We ran rev-vdW-DF2 on the reaction Mo(CH2CHCH2)4(g) + (CH3)2NNH2(g) → Mo(s) + 11/3 CH3CHCH2(g) + CH3NCH2(g) + HCN(g) (remark: this method missed its lab check, putting depositions too far uphill) and found that its ZPE-uncorrected reaction energy (electronic energies only) is -0.12 eV, its ΔG at 200 °C with each gas at 1 bar is -3.89 eV, its ΔG at 300 °C with each gas at 1 bar is -4.61 eV and its ΔG at 400 °C with each gas at 1 bar is -5.32 eV.

When the reaction Ru(C6H6)(tmm)(g) + 4 CH3CH2OH(g) → Ru(s) + 4 CH3CHO(g) + 5 C2H4(g) (tmm: trimethylenemethane) is calculated with r2SCAN+rVV10//rev-vdW-DF2 (remark: this method missed its lab check, putting depositions too far uphill), the ZPE-uncorrected reaction energy (electronic energies only) is 3.57 eV, the ΔG at 200 °C with each gas at 1 bar is -0.39 eV, the ΔG at 300 °C with each gas at 1 bar is -1.10 eV and the ΔG at 400 °C with each gas at 1 bar is -1.80 eV.